Simulation summary

Task: estimate the r²SCAN result for Cu4 Mn1 Zn7 (#2).
Answer: average Bader volume of Mn 12.1 Å3, average Bader volume of Cu 13.1 Å3 and average Bader volume of Zn 13.1 Å3

Q: What does HSE give for F6 Ni1 Tc1 Tl1 (#74)?
A: The computed direct band gap is 2.67 eV.

Q: What does r²SCAN give for Al4 Ba3 Cu4 (#217)?
A: The C_abs/V of a small sphere in water (400–700 nm) is 21 μm²/μm³ and the C_abs/V of a small sphere in water (700–1350 nm) is 5.7 μm²/μm³.

Task: estimate the r2SCAN+U result for Fe3 Li5 O10 Sn2 (#2).
Answer: cell volume per atom 9.8 A^3/atom

Q: What does r2SCAN+U shifted to the HSE06 gap give for Ge1 Mn3 Na3 O8 (#12)?
A: The index of refraction at 58° to the a-axis for a wavelength of 589 nm is 1.76, the refractive index n for 589 nm light polarised at 26° to the c axis is 1.98 and the refractive index at 589 nm nearly normal to the ac plane is 2.14.

Task: estimate the r²SCAN result for As2 Fe1 Ti3 (#115).
Answer: average Bader volume of Ti 10.9 Å3, average Bader volume of Fe 13.8 Å3 and average Bader volume of As 22.0 Å3

Q: What does HSE give for F9 K3 Sn1 Zn2 (#164)?
A: The computed direct band gap is 4.73 eV, the computed fundamental gap including spin–orbit effects is 4.47 eV and the computed SOC-corrected minimum direct gap is 4.70 eV.

Q: What does r²SCAN give for La2Au2Si3 (Cmcm)?
A: The ε2 at 0.5 eV excluding the intraband (Drude) term is 42, the ε2 at 0.75 eV excluding the intraband (Drude) term is 32, the ε2 at 1 eV excluding the intraband (Drude) term is 27, the ε2 at 1.25 eV excluding the intraband (Drude) term is 23, the ε2 at 1.5 eV excluding the intraband (Drude) term is 24 and the ε2 at 2 eV excluding the intraband (Drude) term is 24.

Q: What does r²SCAN give for Ga2 Ir1 Y8 (#12)?
A: The stiffness coefficient c44 is 42.0 GPa, the stiffness coefficient c55 is 18.3 GPa, the stiffness coefficient c66 is 40.9 GPa, the stiffness coefficient c15 is -0.4 GPa, the stiffness coefficient c25 is 0.1 GPa and the stiffness coefficient c35 is -7.2 GPa.

Q: What does r²SCAN give for Cd1 Li4 O3 (#166)?
A: The E above hull is 1 meV atom⁻¹, the energy of cohesion is 3.79 eV atom⁻¹ and the theoretical density is 4.20 g cm⁻³.

Task: estimate the r²SCAN result for Cs1 F6 Pd1 Rh1 (#74).
Answer: average Bader volume of Cs 39.0 Å3, average Bader volume of Pd 14.9 Å3, average Bader volume of Rh 12.2 Å3 and average Bader volume of F 14.4 Å3

Q: What does r2SCAN+rVV10 give for Rb6SrBr8 (R-3)?
A: The average net Bader charge per Rb atom is 0.84 e, the average net Bader charge per Sr atom is 1.57 e and the average net Bader charge per Br atom is -0.83 e.